Computed values

a regular O atom near the interface of amorphous SiO2 on amorphous InGaZnO4, 4.3 Å into the amorphous InGaZnO4 from interface 2, total charge +1, reaction: O-H → H on another O, sought towards the channel's middle by r2SCAN + harmonic transition-state theory (remark: one path at one site in one model; the products have a lower arrangement; only H's modes are counted; no tunnelling; not checked against measurements) => kinetic isotope effect on the reverse rate, hydrogen over deuterium (at 125 °C) 3.6, kinetic isotope effect on the reverse rate, hydrogen over deuterium (at 400 °C) 2.4
SiO<sub>2</sub>/Si<sub>0.75</sub>Ge<sub>0.25</sub>(001) strained to Si, Si dangling bond (backed by two Si and one Ge, a model of the Pb1 centre) near the interface, 1.0 Å into the Si0.75Ge0.25 from interface 1, total charge 0, reaction: Si• + HF → Si-F + H by r2SCAN + harmonic transition-state theory (remark: one path at one site in one model; a route with other bond changes is lower; an end point may not be fully relaxed; more than one step, with one saddle converged; only H's modes are counted; no tunnelling; not checked against measurements) => kinetic isotope effect on the reverse rate, hydrogen over deuterium (at 125 °C) 1.3, kinetic isotope effect on the reverse rate, hydrogen over deuterium (at 400 °C) 1.4